Simulation summary

UPdSn intermetallic (space group P6/mmm, no. 191) was studied in PET-OMat-S (machine-learned potential) (remark: without LO-TO splitting), where its highest optical phonon frequency at Γ equals 160 cm^-1.

Within DFT-PBEsol, the vanadium tantalum carbide V$_2$TaC$_2$ (space group C2/c, no. 15) (remark: without LO-TO splitting) is found to have a highest optical phonon frequency at Γ of 735 cm^-1.

Pd5AuSb (space group P4/mmm) was studied in PET-MAD-S 1.6 (machine-learned potential) (remark: without LO-TO splitting), where its highest optical phonon frequency at Γ equals 213 cm^-1.

Within DFT-PBEsol, Zr$_4$C$_2$SbS (space group P-6m2, no. 187) (remark: without LO-TO splitting) is found to have a highest optical phonon frequency at Γ of 570 cm^-1.